First-principles data

tetragonal ZrH2, at 15 GPa | DFT (PBEsol) | volume change -8.755 %
rutile OsO2, at 5 GPa | DFT (PBEsol) | volume change -1.572 %
B2AsSb [R3m], at 8 GPa | DFT (PBEsol) | volume change -5.756 %
LiC [Immm], at 4 GPa | DFT (r2SCAN) | volume change -8.053 %